DFT results

1. monoclinic NbY (Cm): LAK density of electronic states g(E) within roughly 0.2 eV on either side of the Fermi level 0.965 states/eV per atom
2. monoclinic Ag2NiSn (Pm), under biaxial strain of +3.6% in the (001) plane: DFT-r2SCAN density of electronic states g(E) within roughly 0.2 eV on either side of the Fermi level 0.372 states/eV per atom